C6N16 (P63/m) / r2SCAN+rVV10 / bulk modulus K: 15 GPa
Mn5Fe5Ga2 (Cm, #8) / r²SCAN / crystal density: 7.44 g/cm^3 / E_hull (compound itself excluded from the hull): 93 meV/atom / E_coh per atom: 3.78 eV per atom / total DOS at the Fermi energy: 0.57 per eV per atom